DFT results

CH₃CO* → CH₂CO* + H* on Ru(0001) | harmonic transition-state theory on RPBE//rev-vdW-DF2 | log10 k_fwd (s⁻¹) at 200 °C: 5.9 | log10 k_fwd (s⁻¹) at 300 °C: 6.9 | log10 k_fwd (s⁻¹) at 400 °C: 7.7 | log10 of the site-normalized backward rate constant in s⁻¹ at unit coverages, 300 °C: 7.6